First-principles data

With r2SCAN+U, we obtain for SrCoAs2O7 (P21/c) (at 300 K) a lattice thermal conductivity of 2.4 W/(m K), an isotopically pure lattice thermal conductivity of 2.4 W/(m K), a lattice thermal conductivity in 100 nm grains of 1.9 W/(m K), a lattice thermal diffusivity of 1.1 mm²/s, an isochoric heat capacity of 2.23 MJ/(m³ K) and a heat capacity weighted anharmonic linewidth percent of frequency of 2.2. With r2SCAN + SOC, we obtain for BaSr3Sn2 (Pmc2_1, orthorhombic) (remark: The undoped crystal's own electrons and holes change the coefficient by 10 μV/K or more up to 10¹⁹ per cm³ at 600 K and up to 10²⁰ at 900 K, and the second set's often at heavier doping and lower temperature too. Those values, of which some even have their sign reversed, hang on the gap, and on giving electrons and holes the same relaxation time. r2SCAN usually makes a gap too narrow. HSE06 gives these bands a gap of 0.55 eV) a undoped Seebeck coefficient with scattering by density of states (300 K) of -671 μV/K, a undoped Seebeck coefficient with scattering by density of states (600 K) of -369 μV/K and a undoped Seebeck coefficient with scattering by density of states (900 K) of -251 μV/K. Calculations on HfZrO4 (HZO) (P-4m2, tetragonal) with r2SCAN yield an electron Frohlich coupling of 2.90, an electron polaron binding of 190 meV, an electron polaron mass of 1.9 m_e and a mean longitudinal polar phonon of 63 meV. Calculations on Zn2Mn3O8 (P6_3mc, hexagonal) with r2SCAN+U (remark: without LO-TO splitting) yield a highest zone-center phonon of 727 cm-1. With r2SCAN+rVV10, we obtain for SiSeS (Ima2) a vibrational free energy (50 K) of 47 meV/atom, a vibrational free energy (100 K) of 43 meV/atom, a vibrational free energy (200 K) of 25 meV/atom, a vibrational free energy (298 K) of -1 meV/atom, a vibrational free energy (600 K) of -122 meV/atom and a vibrational free energy (1000 K) of -339 meV/atom. With r2SCAN+rVV10, we obtain for CsHoZnSe3 (Cmcm, orthorhombic) (temperature: 600 K) a median free path (heat carriers) of 6.9 nm, a median speed (heat carriers) of 1.5 km/s and a median lifetime (heat carriers) of 4.8 ps. Calculations on WMoO6 (R3m, rhombohedral) with r2SCAN (remark: has imaginary modes; without LO-TO splitting) yield a highest zone-center phonon of 1060 cm-1. Calculations on Zn3TeS2 (Cc, monoclinic) with HSE06 yield an electronic permittivity of 5.97, a refractive index of 2.44, a birefringence of 0.014, a reflectance below the gap of 0.176 and an electronic polarisability of 19.9 Å³ per formula unit. With HSE06 + SOC, we obtain for Cd4ZnO5 (I4, tetragonal) a undoped Seebeck coefficient with scattering by density of states (600 K) of -810 μV/K and a undoped Seebeck coefficient with scattering by density of states (900 K) of -515 μV/K. Calculations on BiCdO2Cl (P2_1/m, monoclinic) with r2SCAN+rVV10 (remark: without LO-TO splitting) yield a highest zone-center phonon of 571 cm-1. With r2SCAN+rVV10, we obtain for Na5CaBr7 (Cmcm, orthorhombic) (remark: without LO-TO splitting) a highest zone-center phonon of 214 cm-1. Calculations on Sr4OI6 (P6_3mc, hexagonal) with r2SCAN+rVV10 yield a highest phonon frequency of 369 cm-1, a highest longitudinal phonon frequency at gamma of 369 cm-1, a mean phonon frequency of 108 cm-1, a Debye temperature of the mean phonon frequency of 207 K, a widest phonon gap of 149 cm-1 and a zero point energy of 20.1 meV/atom.